Calculated properties

Compound	Symmetry	Case	Theory	Remark	Result
strontium titanium oxide (SrTiO3)	Pm-3m	cubic perovskite, (001)[110] shear, remaining stress components relaxed	r²SCAN	in r2SCAN the structure is unstable, or nearly so, even before it's strained	shear-induced dilatation at 1.4% shear strain 0.0 %; shear-induced dilatation at 3.5% shear strain 0.0 %; shear-induced dilatation at 7% shear strain 0.1 %; shear-induced dilatation at 10.5% shear strain 0.2 %; shear-induced dilatation at 14% shear strain 0.4 %; shear-induced dilatation at 17.5% shear strain 0.7 %
a single Ir adatom on W(110) under 3% of biaxial compression	-	-	transition-state theory on r2SCAN+rVV10	not checked against measurements	per-path rate constant for hopping in the lowest-barrier direction at 25 °C 2.8e-05 s⁻¹; per-path rate constant for hopping in the lowest-barrier direction at 100 °C 0.062 s⁻¹; per-path rate constant for hopping in the lowest-barrier direction at 250 °C 410 s⁻¹; per-path rate constant for hopping in the lowest-barrier direction at 400 °C 54000 s⁻¹
clean (110)-oriented RuAl surface	-	surface Ru atom (bonded to 6 Al and 4 Ru, and to Ti of the adsorbate; 0.1 Å below the adsorbate-free surface's top heavy atom) beside intact adsorbed TiBr4, coverage = 1.00/nm2	r2SCAN+rVV10	partly dissociated, with a bond stretched by over 18%; at best metastable, as a reacted form is lower	smallest bonded Ru–Al distance 2.56 Å; longest Ru–Al bond length 2.63 Å; d_min(Ru–Ru) 2.85 Å; longest Ru–Ru bond length 2.95 Å; surface–adsorbate Ru–Ti bond length 2.11 Å
monoclinic (P21/c) ZrO2 with uncompensated vacancies on 1.56% of the O sites	-	clamped to the polar phase's (001) plane at +2% biaxial strain, in its own lowest orientation, Zr32O63 cell	r²SCAN	not checked against measurements	mean static relative permittivity at constant strain 19.9; static permittivity normal to the film at fixed strain, with its long axis in the film's plane and its twofold axis in the film's plane 22.7; mean optical dielectric constant 5.02; lowest principal clamped static permittivity ε^S 16.7; middle principal static relative permittivity at fixed strain 20.3; largest eigenvalue of the static dielectric tensor at fixed strain 22.7